Compound; Symmetry; System; Functional; Remark; Result
amorphous indium gallium zinc oxide with an atomic ratio of In:Ga:Zn = 2:3:1; -; "O atom (bonded to 1 In, 1 Ga and 1 Zn; 3.77 Å from the defect) at an O vacancy (charge +2; the missing O was bonded to 2 In, 1 Ga and 1 Zn; nearest metals In at 2.3 Å, Zn at 2.3 Å, In at 2.9 Å, Ga at 2.9 Å and Ga at 3.4 Å)"; HSE06 on r2SCAN geometries; "such values missed their lab check; a learned potential made the glass; the sign means little, as η is near 1"; quadrupole coupling C_Q of ¹⁷O 3.73 MHz
CF3C(O)CCO* → CC(CF3)O* + CO* on Rh(100); -; -; optB88-vdW//rev-vdW-DF2; the same calculation in rev-vdW-DF2 missed its lab check; activation barrier from the adsorbed reactant 0.53 eV
non-crystalline In-Zn oxide of metal composition In:Zn = 2:1; -; "O atom (bonded to 2 In and 1 Zn; 3.25 Å from the defect) at an O vacancy holding one H (charge +1; as H on metal; the missing O was bonded to 1 In and 2 Zn; nearest metals Zn at 1.9 Å, In at 1.9 Å, Zn at 2.4 Å, In at 3.4 Å and In at 3.5 Å)"; r2SCAN; "such values missed their lab check; a learned potential made the glass"; "quadrupole coupling C_Q of ¹⁷O 4.40 MHz; field-gradient asymmetry η 0.53"
(NH2 + H)/AlN(10-10) at full coverage (one NH2 atop each surface Al, one H atop each surface N); -; "band of the wag of NH2 bonded to Al (the lower in wavenumber of 2 such; one mode per cell) at the reacting site after the step N-H* + HfCl4 → N-HfCl3* + HCl, 0.9 nm² cell"; PBEsol; "not checked against measurements; the product may have lower forms; less sure, as it couples to atoms that were held; rough, from few k-points"; infrared intensity (per cell, summed over both in-plane directions) 90 km/mol
adsorbed HCOO on Mo(321) (cyclopentadienyl precoverage 2.4 nm⁻²); -; 1.67 nm² cell; optB88-vdW//rev-vdW-DF2; "the same calculation in rev-vdW-DF2 missed its lab check on clean surfaces; the layer has a lower arrangement that the search missed; the clean surface's cell may differ in width"; change in adsorption energy from the clean surface (positive if weaker) 0.11 eV
amorphous indium gallium zinc oxide with an atomic ratio of In:Ga:Zn = 2:1:1; -; "Ga atom (bonded to 5 O; 3.97 Å from the defect) at an O vacancy with one H 3.4 Å away (charge -1; as H on metal; the missing O was bonded to 3 In and 1 Zn; the metals nearest to the vacant site are Ga at 1.6 Å, In at 1.7 Å, In at 2.4 Å, Zn at 3.0 Å and In at 3.6 Å)"; r2SCAN; "such values missed their lab check; a learned potential made the glass; metals trap two of the electrons, and in HSE06 such forms are almost never as stable as charge +1; the sign means little, as η is near 1"; "quadrupole coupling C_Q of ⁷¹Ga -9.4 MHz; field-gradient asymmetry η 0.97"
substrate-free HfO2 film with a thickness of 8 cation layers, cut parallel to the (101) plane of the polar Pca21 crystal; -; polar axis c, with 2 × (F⁻ added on the positive face and O replaced by F on the negative face) per 36 Å² cell; r2SCAN+rVV10; "not checked against measurements; it may have no barrier to the lower form; only metastable"; vacuum level at the polarization's positive face minus that at its negative face 0.52 eV
Si-O bond breaking in Si(CH2Cl)(CH3)2-OSiH3 by water attack in aqueous solution, as a cluster model of a silylated oxide or low-k film; -; 3 further explicit waters, in pure water, an alternative to the lowest path found, associative path; ωB97M-V/C-PCM//B3LYP-D4; this method missed its lab check; Gibbs energy barrier at 25 °C (largest rise from the reactants or any minimum reached first) 143.3 kJ/mol
saddle point for the gas-phase SiBr2I2 + HI → SiBrI3 + HBr protonolysis reaction; -; singlet path; ωB97X-D3(BJ); -; "H-Br distance (forming bond) 1.55 Å; H-Br Mayer bond order (forming bond) 0.66"
borophosphosilicate glass with three B and two P to 14 Si (modelled as Si28B6P4O75); -; reaction B-O + CH3OH → B-OCH3 + H-O of one molecule with one B-O bond, at one 1.35 Å bond picked for a low product, with the attacked B bonded to 3 O, and the leaving O to 1 B and 1 Si at an angle of 155° to the bond; r2SCAN+rVV10; "the glass is a bond-switching model; other bonds change too"; zero-point correction to the reaction energy (from the free gas and the empty glass) 0.07 eV
cubic yttria; Ia-3; Cl(O), charge 0, spin 1/2, about C1 symmetry, nucleus: O with 4 Y at 2.22 to 2.30 Å, 4.24 Å from the atom with the most spin; HSE06; -; "isotropic ¹⁷O hyperfine coupling a -10.9 MHz; axial ¹⁷O hyperfine coupling b (A∥ = a + 2b) -2.13 MHz; quadrupole coupling eQVzz/h of ¹⁷O -0.65 MHz; field-gradient asymmetry η 0.33; net spin on the atom (in its Voronoi cell) 0.042 electrons; net s spin on the atom (in its PAW sphere) 0.001 electrons"
ferroelectric o-phase (Pca21) ZrO2 (001) layer between two grounded N-terminated ZrN (111) contacts; -; 8 cation planes thick, rock-salt ZrN strained to fit the film, single domain, polarization counted from cubic fluorite, planes counted from the interface that the polarization points away from; r2SCAN+rVV10; "not checked against measurements; the electrode is strained by up to 6.2%; an electrode reconstructed; an interface reacted"; "mean cation Bader charge in cation plane 7 2.65 e; mean cation Bader charge in cation plane 8 2.54 e"